First-principles data

DFT (r2SCAN) predicts that Al9Rh2Sc3 (Immm, orthorhombic) has a volume-normalised absorption cross-section of a small spherical particle in water over 400–700 nm of 14 μm²/μm³ and a volume-normalised absorption cross-section of a small spherical particle in water over 700–1350 nm of 4.1 μm²/μm³.
DFT (r2SCAN) gives Be3Mo2B2 (C2/m, monoclinic) a volume-normalised absorption cross-section of a small spherical particle in water over 400–700 nm of 12 μm²/μm³ and a volume-normalised absorption cross-section of a small spherical particle in water over 700–1350 nm of 4.9 μm²/μm³.
r2SCAN+rVV10 predicts that NbIr2Te6 (C2/m) has a volume-normalised absorption cross-section of a small spherical particle in water over 400–700 nm of 13 μm²/μm³ and a volume-normalised absorption cross-section of a small spherical particle in water over 700–1350 nm of 6.3 μm²/μm³.
DFT (r2SCAN) gives In5AgMg6 (Cmmm, orthorhombic) a volume-normalised absorption cross-section of a small spherical particle in water over 400–700 nm of 6.3 μm²/μm³ and a volume-normalised absorption cross-section of a small spherical particle in water over 700–1350 nm of 2.7 μm²/μm³.
DFT (r2SCAN) predicts that SrRh2Ge2 (I4/mmm) has a volume-normalised absorption cross-section of a small spherical particle in water over 400–700 nm of 17 μm²/μm³ and a volume-normalised absorption cross-section of a small spherical particle in water over 700–1350 nm of 6.8 μm²/μm³.
DFT (r2SCAN) gives CuNi8Hf3 (R3m, rhombohedral) a volume-normalised absorption cross-section of a small spherical particle in water over 400–700 nm of 14 μm²/μm³ and a volume-normalised absorption cross-section of a small spherical particle in water over 700–1350 nm of 3.2 μm²/μm³.
DFT (r2SCAN) predicts that GaSc6As2 (P-62m, hexagonal) has a volume-normalised absorption cross-section of a small spherical particle in water over 400–700 nm of 17 μm²/μm³ and a volume-normalised absorption cross-section of a small spherical particle in water over 700–1350 nm of 5.0 μm²/μm³.
DFT (r2SCAN) predicts that InMgSr3 (Cmcm, orthorhombic) has a volume-normalised absorption cross-section of a small spherical particle in water over 400–700 nm of 38 μm²/μm³ and a volume-normalised absorption cross-section of a small spherical particle in water over 700–1350 nm of 6.8 μm²/μm³.
DFT (r2SCAN) gives V2Fe2Co2GeSi (P-4m2) a volume-normalised absorption cross-section of a small spherical particle in water over 400–700 nm of 6.8 μm²/μm³ and a volume-normalised absorption cross-section of a small spherical particle in water over 700–1350 nm of 1.9 μm²/μm³.
DFT (r2SCAN) predicts that In4YSr3 (P4/mmm, tetragonal) has a volume-normalised absorption cross-section of a small spherical particle in water over 400–700 nm of 23 μm²/μm³ and a volume-normalised absorption cross-section of a small spherical particle in water over 700–1350 nm of 7.0 μm²/μm³.
DFT (r2SCAN) predicts that PtPd2Mg5 (Pbam, orthorhombic) has a volume-normalised absorption cross-section of a small spherical particle in water over 400–700 nm of 26 μm²/μm³ and a volume-normalised absorption cross-section of a small spherical particle in water over 700–1350 nm of 2.6 μm²/μm³.
DFT (r2SCAN) gives Ir3Sc2Si4 (Cmce, orthorhombic) a volume-normalised absorption cross-section of a small spherical particle in water over 400–700 nm of 16 μm²/μm³ and a volume-normalised absorption cross-section of a small spherical particle in water over 700–1350 nm of 5.4 μm²/μm³.
r2SCAN+U predicts that Au3Ni4YO12 (Im-3, cubic) has a volume-normalised absorption cross-section of a small spherical particle in water over 400–700 nm of 10 μm²/μm³ and a volume-normalised absorption cross-section of a small spherical particle in water over 700–1350 nm of 17 μm²/μm³.
DFT (r2SCAN) predicts that Hf2CrPd (P4/mmm) has a volume-normalised absorption cross-section of a small spherical particle in water over 400–700 nm of 15 μm²/μm³ and a volume-normalised absorption cross-section of a small spherical particle in water over 700–1350 nm of 5.5 μm²/μm³.
DFT (r2SCAN) predicts that Al4Pd2MgSc (Amm2, orthorhombic) has a volume-normalised absorption cross-section of a small spherical particle in water over 400–700 nm of 16 μm²/μm³ and a volume-normalised absorption cross-section of a small spherical particle in water over 700–1350 nm of 5.8 μm²/μm³.
DFT (r2SCAN) gives Zn2AuBa (R3m, rhombohedral) a volume-normalised absorption cross-section of a small spherical particle in water over 400–700 nm of 32 μm²/μm³ and a volume-normalised absorption cross-section of a small spherical particle in water over 700–1350 nm of 6.5 μm²/μm³.
DFT (r2SCAN) predicts that PrAsS (Pnma, orthorhombic) has a volume-normalised absorption cross-section of a small spherical particle in water over 400–700 nm of 11 μm²/μm³ and a volume-normalised absorption cross-section of a small spherical particle in water over 700–1350 nm of 3.7 μm²/μm³.
DFT (r2SCAN) predicts that ZnFe (Pmma, orthorhombic) has a volume-normalised absorption cross-section of a small spherical particle in water over 400–700 nm of 14 μm²/μm³ and a volume-normalised absorption cross-section of a small spherical particle in water over 700–1350 nm of 5.5 μm²/μm³.
DFT (r2SCAN) gives Zr2TiCu (P4/mmm) a volume-normalised absorption cross-section of a small spherical particle in water over 400–700 nm of 16 μm²/μm³ and a volume-normalised absorption cross-section of a small spherical particle in water over 700–1350 nm of 3.0 μm²/μm³.
r2SCAN+rVV10 gives ScBiSe (P4/nmm, tetragonal) a volume-normalised absorption cross-section of a small spherical particle in water over 400–700 nm of 24 μm²/μm³ and a volume-normalised absorption cross-section of a small spherical particle in water over 700–1350 nm of 6.2 μm²/μm³.
r2SCAN+rVV10 gives K3In2Bi2 (Immm) a volume-normalised absorption cross-section of a small spherical particle in water over 400–700 nm of 9.6 μm²/μm³ and a volume-normalised absorption cross-section of a small spherical particle in water over 700–1350 nm of 3.8 μm²/μm³.
DFT (r2SCAN) gives SnCe2O2 (I4/mmm, tetragonal) a volume-normalised absorption cross-section of a small spherical particle in water over 400–700 nm of 29 μm²/μm³ and a volume-normalised absorption cross-section of a small spherical particle in water over 700–1350 nm of 9.3 μm²/μm³.
DFT (r2SCAN) predicts that Au2PtPd3 (P4/mmm, tetragonal) has a volume-normalised absorption cross-section of a small spherical particle in water over 400–700 nm of 17 μm²/μm³ and a volume-normalised absorption cross-section of a small spherical particle in water over 700–1350 nm of 3.6 μm²/μm³.
DFT (r2SCAN) predicts that Ir2TaHf (P4/mmm, tetragonal) has a volume-normalised absorption cross-section of a small spherical particle in water over 400–700 nm of 10 μm²/μm³ and a volume-normalised absorption cross-section of a small spherical particle in water over 700–1350 nm of 7.7 μm²/μm³.